Calculated properties

a-InGaZnO (In:Ga:Zn = 3:1:1), In atom (neighbours O at 2.05, 2.12, 2.14, 2.17, 2.23 and 2.63 Å; nearest metal In at 3.13 Å; 2.89 Å from the defect) at interstitial H (charge +1; as a hydroxyl; nearest metals In at 2.3 Å, In at 2.6 Å, In at 2.7 Å, In at 2.9 Å and In at 3.3 Å) | LAK ΔSCF on r²SCAN geometries (remark: not checked against measurements; a learned potential made the glass; includes a lasting rearrangement of the glass; without the cell's charged background, about 0.2 eV higher per unit of positive charge) | core-level In 3d binding-energy shift (relative to its element's mean in the defect-free film): -0.40 eV
amorphous indium zinc oxide with an atomic In:Zn ratio of 2:1, In atom (with a share of the trapped electrons; neighbours O at 2.10, 2.15 and 2.17 Å; nearest metal In at 2.78 Å; 1.88 Å from the defect) at an O vacancy holding one H (charge -1; as H on metal; the missing O was bonded to 3 In; nearest metals In at 1.7 Å, In at 1.9 Å, In at 2.2 Å, In at 3.3 Å and In at 3.7 Å) | r²SCAN ΔSCF (remark: not checked against measurements; a learned potential made the glass; it may ionize in a larger cell; metals trap two of the electrons, and in HSE06 such forms are almost never as stable as charge +1; without the cell's charged background, about 0.2 eV higher per unit of positive charge) | core-level In 3d binding-energy shift (relative to its element's mean in the defect-free film): -0.20 eV